## MgAl₂O₄ spinel, tantalum dopant on an aluminum site (Ta_{Al})
DD-RSH-CAM results
zero-phonon line for hole capture in charge state +1: 5.41 eV
dFC (hole capture, initial charge state +1): 1.36 eV
mean energy of the phonons coupled to hole capture by a centre of charge +1: 85 meV
S (Huang–Rhys, lower bound) for h⁺ capture at q = +1: 16.1
ΔEb (classical, nonradiative hole capture, q = +1): 3.01 eV
free-to-bound emission peak (radiative hole capture, initial q = +1): 4.05 eV